CuGa6 (Cmcm, no. 63) was studied in DFT (r2SCAN), where its imaginary part of the interband dielectric function at 3 eV equals 11 and its imaginary part of the interband dielectric function at 5 eV equals 3.4.
Within DFT (r2SCAN), ZrAuGe2 (P4/nmm, no. 129) is found to have an imaginary part of the interband dielectric function at 0.5 eV of 42, an imaginary part of the interband dielectric function at 0.75 eV of 49, an imaginary part of the interband dielectric function at 1 eV of 48, an imaginary part of the interband dielectric function at 1.25 eV of 39, an imaginary part of the interband dielectric function at 1.5 eV of 31 and an imaginary part of the interband dielectric function at 2 eV of 26.
Ca4Al2Sn5 (P2/m, no. 10) was studied in DFT (r2SCAN), where its imaginary part of the interband dielectric function at 3 eV equals 11 and its imaginary part of the interband dielectric function at 5 eV equals 5.9.
Within r2SCAN+rVV10, LaScSb2 (R-3m, no. 166) is found to have an imaginary part of the interband dielectric function at 3 eV of 13 and an imaginary part of the interband dielectric function at 5 eV of 8.9.
Hf4Se (I-42d, no. 122) was studied in DFT (r2SCAN), where its imaginary part of the interband dielectric function at 0.5 eV equals 43, its imaginary part of the interband dielectric function at 0.75 eV equals 37, its imaginary part of the interband dielectric function at 1 eV equals 41, its imaginary part of the interband dielectric function at 1.25 eV equals 35, its imaginary part of the interband dielectric function at 1.5 eV equals 29 and its imaginary part of the interband dielectric function at 2 eV equals 25.
Ti2NbV (F-43m) was studied in DFT (r2SCAN), where its imaginary part of the interband dielectric function at 0.5 eV equals 58, its imaginary part of the interband dielectric function at 0.75 eV equals 40, its imaginary part of the interband dielectric function at 1 eV equals 39, its imaginary part of the interband dielectric function at 1.25 eV equals 34, its imaginary part of the interband dielectric function at 1.5 eV equals 22 and its imaginary part of the interband dielectric function at 2 eV equals 17.
Within DFT (r2SCAN), Ca2Pt3Zn (R-3m, no. 166) is found to have an imaginary part of the interband dielectric function at 3 eV of 13 and an imaginary part of the interband dielectric function at 5 eV of 4.6.
Within DFT (r2SCAN), Y8GeP3Se4 (R-3m, no. 166) is found to have an imaginary part of the interband dielectric function at 0.5 eV of 2.4, an imaginary part of the interband dielectric function at 0.75 eV of 0.97, an imaginary part of the interband dielectric function at 1 eV of 1.7, an imaginary part of the interband dielectric function at 1.25 eV of 1.7, an imaginary part of the interband dielectric function at 1.5 eV of 2.0 and an imaginary part of the interband dielectric function at 2 eV of 5.1.
LaIrSiP (P4/nmm, no. 129) was studied in DFT (r2SCAN), where its imaginary part of the interband dielectric function at 3 eV equals 12 and its imaginary part of the interband dielectric function at 5 eV equals 9.0.
Within DFT (r2SCAN), Y4Ge5Si2 (P2/m, no. 10) is found to have an imaginary part of the interband dielectric function at 3 eV of 15 and an imaginary part of the interband dielectric function at 5 eV of 8.7.
Sr3Al2Ge4 (C2/m, no. 12) was studied in DFT (r2SCAN), where its imaginary part of the interband dielectric function at 0.5 eV equals 39, its imaginary part of the interband dielectric function at 0.75 eV equals 23, its imaginary part of the interband dielectric function at 1 eV equals 25, its imaginary part of the interband dielectric function at 1.25 eV equals 17, its imaginary part of the interband dielectric function at 1.5 eV equals 12 and its imaginary part of the interband dielectric function at 2 eV equals 11.
Within DFT (r2SCAN), RhSbO4 (Cmmm) is found to have an imaginary part of the interband dielectric function at 0.5 eV of 0.01, an imaginary part of the interband dielectric function at 0.75 eV of 0.01, an imaginary part of the interband dielectric function at 1 eV of 0.02, an imaginary part of the interband dielectric function at 1.25 eV of 0.06, an imaginary part of the interband dielectric function at 1.5 eV of 0.39 and an imaginary part of the interband dielectric function at 2 eV of 1.2.
Nb4SbS8 (P63/mmc, no. 194) was studied in DFT (r2SCAN), where its imaginary part of the interband dielectric function at 3 eV equals 11 and its imaginary part of the interband dielectric function at 5 eV equals 11.
Ni3IrSb8 (P2/m, no. 10) was studied in DFT (r2SCAN), where its imaginary part of the interband dielectric function at 0.5 eV equals 34, its imaginary part of the interband dielectric function at 0.75 eV equals 28, its imaginary part of the interband dielectric function at 1 eV equals 28, its imaginary part of the interband dielectric function at 1.25 eV equals 25, its imaginary part of the interband dielectric function at 1.5 eV equals 25 and its imaginary part of the interband dielectric function at 2 eV equals 29.
Within DFT (r2SCAN), SrNi2Ge2 (I4/mmm, no. 139) is found to have an imaginary part of the interband dielectric function at 3 eV of 8.1 and an imaginary part of the interband dielectric function at 5 eV of 7.4.
LaAu2 (I41/amd, no. 141) was studied in DFT (r2SCAN), where its imaginary part of the interband dielectric function at 3 eV equals 5.3 and its imaginary part of the interband dielectric function at 5 eV equals 8.7.
Within DFT (r2SCAN), ZrRh3Al2 (P4/mmm, no. 123) is found to have an imaginary part of the interband dielectric function at 3 eV of 13 and an imaginary part of the interband dielectric function at 5 eV of 9.0.
Ag4Te (I4/m, no. 87) was studied in DFT (r2SCAN), where its imaginary part of the interband dielectric function at 0.5 eV equals 27, its imaginary part of the interband dielectric function at 0.75 eV equals 36, its imaginary part of the interband dielectric function at 1 eV equals 36, its imaginary part of the interband dielectric function at 1.25 eV equals 29, its imaginary part of the interband dielectric function at 1.5 eV equals 21 and its imaginary part of the interband dielectric function at 2 eV equals 20.
ScNi6Ge6 (P6/mmm, no. 191) was studied in DFT (r2SCAN), where its imaginary part of the interband dielectric function at 0.5 eV equals 72, its imaginary part of the interband dielectric function at 0.75 eV equals 45, its imaginary part of the interband dielectric function at 1 eV equals 30, its imaginary part of the interband dielectric function at 1.25 eV equals 28, its imaginary part of the interband dielectric function at 1.5 eV equals 20 and its imaginary part of the interband dielectric function at 2 eV equals 21.
Mn2FeIr (I-4m2, no. 119) was studied in DFT (r2SCAN), where its imaginary part of the interband dielectric function at 3 eV equals 22 and its imaginary part of the interband dielectric function at 5 eV equals 8.3.
Within DFT (r2SCAN), CaMgAu (I4/mmm) is found to have an imaginary part of the interband dielectric function at 0.5 eV of 51, an imaginary part of the interband dielectric function at 0.75 eV of 64, an imaginary part of the interband dielectric function at 1 eV of 44, an imaginary part of the interband dielectric function at 1.25 eV of 29, an imaginary part of the interband dielectric function at 1.5 eV of 18 and an imaginary part of the interband dielectric function at 2 eV of 12.
Within DFT (r2SCAN), Pd2Se3 (R-3c, no. 167) is found to have an imaginary part of the interband dielectric function at 0.5 eV of 90, an imaginary part of the interband dielectric function at 0.75 eV of 58, an imaginary part of the interband dielectric function at 1 eV of 34, an imaginary part of the interband dielectric function at 1.25 eV of 24, an imaginary part of the interband dielectric function at 1.5 eV of 20 and an imaginary part of the interband dielectric function at 2 eV of 21.
Within DFT (r2SCAN), Pd15PtIn4 (P4/mmm) is found to have an imaginary part of the interband dielectric function at 3 eV of 10 and an imaginary part of the interband dielectric function at 5 eV of 5.9.
Within DFT (r2SCAN), Y6AgZn5 (Cmmm, no. 65) is found to have an imaginary part of the interband dielectric function at 3 eV of 12 and an imaginary part of the interband dielectric function at 5 eV of 4.1.
Within DFT (r2SCAN), KAu4Sn2 (I-4c2, no. 120) is found to have an imaginary part of the interband dielectric function at 3 eV of 11 and an imaginary part of the interband dielectric function at 5 eV of 4.0.
La2Cu2Al (C2/c) was studied in DFT (r2SCAN), where its imaginary part of the interband dielectric function at 0.5 eV equals 86, its imaginary part of the interband dielectric function at 0.75 eV equals 51, its imaginary part of the interband dielectric function at 1 eV equals 46, its imaginary part of the interband dielectric function at 1.25 eV equals 38, its imaginary part of the interband dielectric function at 1.5 eV equals 30 and its imaginary part of the interband dielectric function at 2 eV equals 19.
Within DFT (r2SCAN), Y5MgAu6 (Immm, no. 71) is found to have an imaginary part of the interband dielectric function at 3 eV of 8.2 and an imaginary part of the interband dielectric function at 5 eV of 6.2.
Within DFT (r2SCAN), Pd12Cu3Al (P4/mmm) is found to have an imaginary part of the interband dielectric function at 3 eV of 9.6 and an imaginary part of the interband dielectric function at 5 eV of 5.8.
Within DFT (r2SCAN), Sr2Ir3 (Cmce, no. 64) is found to have an imaginary part of the interband dielectric function at 3 eV of 13 and an imaginary part of the interband dielectric function at 5 eV of 6.0.
MgZr2Zn (Cm, no. 8) was studied in DFT (r2SCAN), where its imaginary part of the interband dielectric function at 0.5 eV equals 74, its imaginary part of the interband dielectric function at 0.75 eV equals 47, its imaginary part of the interband dielectric function at 1 eV equals 40, its imaginary part of the interband dielectric function at 1.25 eV equals 30, its imaginary part of the interband dielectric function at 1.5 eV equals 26 and its imaginary part of the interband dielectric function at 2 eV equals 23.
Sr2Mg6IrPt (Fm-3m, no. 225) was studied in DFT (r2SCAN), where its imaginary part of the interband dielectric function at 0.5 eV equals 21, its imaginary part of the interband dielectric function at 0.75 eV equals 28, its imaginary part of the interband dielectric function at 1 eV equals 8.8, its imaginary part of the interband dielectric function at 1.25 eV equals 6.8, its imaginary part of the interband dielectric function at 1.5 eV equals 7.4 and its imaginary part of the interband dielectric function at 2 eV equals 16.
Pt2InGe (Pmmn, no. 59) was studied in DFT (r2SCAN), where its imaginary part of the interband dielectric function at 3 eV equals 10 and its imaginary part of the interband dielectric function at 5 eV equals 8.6.